crystal; symmetry; system; method; remark; result
cubic MnV4Se8; F-43m; -; r2SCAN and HSE06; -; static k value 16.0
orthorhombic Pr4O4(PO4)Cl; Pmn2_1; -; DFT (r2SCAN); -; maximum polar-mode LO frequency ωLO 1075 cm^-1
orthorhombic Sc2Pt3Si2; Pbam; -; r2SCAN + spin-orbit coupling; The undoped crystal's own electrons and holes change the coefficient by 10 μV/K or more up to 10²¹ per cm³ at 300 K, up to 10²¹ at 600 K and up to 10²¹ at 900 K, and the second set's often at heavier doping and lower temperature too. Those values hang on the overlap, and on giving electrons and holes the same relaxation time. HSE06 gives these bands no gap; "intrinsic σ/τ at 300 K 68 ×10¹⁸ per Ω m s; intrinsic σ/τ at 600 K 69 ×10¹⁸ per Ω m s; intrinsic σ/τ at 900 K 70 ×10¹⁸ per Ω m s"
triclinic ZnGa2Te2Se2; P1; temp. 300 K; r2SCAN+rVV10; -; "frequency below which phonons contribute 50% of κL 36 cm^-1; frequency below which phonons contribute 90% of κL 68 cm^-1"
beta-sodium gallate; -; -; DFT (r2SCAN); -; "nearest-neighbour bond length d(Ga–O) 1.84 angstrom; nearest-neighbour bond length d(Na–O) 2.28 angstrom"
monoclinic Mn3OF5; C2/m; temp. 600 K; r2SCAN+U; -; "frequency below which phonons contribute 50% of κL 70 cm^-1; frequency below which phonons contribute 90% of κL 195 cm^-1"
Zn4V2O9; P21; electrons; hybrid DFT (HSE06); -; "thermoelectric power at 300 K and a carrier density of 1e+18 cm⁻³ -655 μV/K; thermoelectric power at 300 K and a carrier density of 1e+19 cm⁻³ -456 μV/K; thermoelectric power at 300 K and a carrier density of 1e+20 cm⁻³ -258 μV/K; thermoelectric power at 300 K and a carrier density of 1e+21 cm⁻³ -62 μV/K"
tetragonal Na5Pr4Ge4O16F; I-4; -; DFT (r2SCAN); signs depend on the cell's orientation; "electronic contribution to the Pockels coefficient r63 -0.01 pm/V; electronic contribution to the Pockels coefficient r13 0.15 pm/V; electronic contribution to the Pockels coefficient r51 0.15 pm/V; electronic contribution to the Pockels coefficient r41 -0.01 pm/V"
rhombohedral Ag3WO3F3; R3; -; DFT (r2SCAN); signs depend on the cell's orientation; "electrooptic constant r33 7.06 pm/V; electrooptic constant r51 -3.59 pm/V; electrooptic constant r22 2.38 pm/V; electrooptic constant r13 1.47 pm/V; electrooptic constant r11 -0.70 pm/V; electrooptic constant r41 0.62 pm/V"
FePSe; P21/c; at 300 K; DFT (r2SCAN); -; "cutoff frequency for 50% of the phonon heat transport in 100 nm grains 133 cm^-1; cutoff frequency for 90% of the phonon heat transport in 100 nm grains 272 cm^-1"
monoclinic CoC2O4·2H2O; C2/c; -; r2SCAN+U+rVV10; -; "maximum phonon frequency 3608 cm^-1; highest LO phonon frequency at Γ 3608 cm^-1; average phonon frequency 914 cm^-1; Debye temperature from the first moment of the phonon density of states 1754 K; largest phonon DOS gap 1677 cm^-1; phonon zero-point energy EZP 170.0 meV atom⁻¹"
NaBi; P4/mmm; -; r2SCAN+rVV10; "has imaginary modes; without LO-TO splitting"; highest-frequency Γ mode without LO–TO splitting 167 cm^-1